DFT results

gaseous BMe2(OSiH3) (name: dimethyl(siloxy)borane) was studied in ωB97X-D3(BJ), where its distance from the boron centre to a ligand carbon atom equals 1.575 Å, its boron–oxygen distance equals 1.374 Å, its angle C-B-C equals 122 degrees, its smallest ∠(C–B–O) equals 118 degrees and its widest angle at boron between B–C and B–O bonds equals 120 degrees.

gaseous BMe2F⁺ (doublet, cation of: fluorodimethylborane) was studied in ωB97X-D3(BJ), where its distance from the boron centre to a ligand carbon atom equals 1.634 Å, its boron–fluorine distance equals 1.272 Å, its angle C-B-C equals 109 degrees and its angle C-B-F equals 126 degrees.

gaseous BMe2(NEt2)⁺ (doublet, cation of: (diethylamino)dimethylborane) was studied in ωB97X-D3(BJ), where its distance from the boron centre to a ligand carbon atom equals 1.557 Å, its boron–nitrogen distance equals 1.507 Å, its angle C-B-C equals 126 degrees, its smallest ∠(C–B–N) equals 116 degrees and its widest angle at boron between B–C and B–N bonds equals 118 degrees.

the transition state of the gas-phase ligand exchange Si(CH3)4 + BH3 → SiH(CH3)3 + BH2CH3 (singlet path) was studied in ωB97X-D3(BJ), where its interatomic distance R(B-C) of the incipient bond equals 1.85 Å and its MBO of the forming B–C bond equals 0.54.